With r2SCAN ΔSCF on r2SCAN+rVV10 geometries, we obtain for a surface Zn atom (bonded to 4 O; 1.3 Å below the adsorbate-free surface's top heavy atom; one of 2 alike) beside intact adsorbed N2H4 on hydroxylated wz-ZnO(0001) (5.6 μ-OH nm⁻²) (0.92 nm⁻² coverage) (remark: the slab has an unscreened polarization field; the slab's own field lowers the top's lines by roughly 0.2 eV against the substrate's; a bond of the surface opens) a XPS chemical shift of Zn 2p3/2 from the substrate component of 0.53 eV and a ΔBE_initial(Zn 2p3/2) vs. substrate peak of 0.27 eV.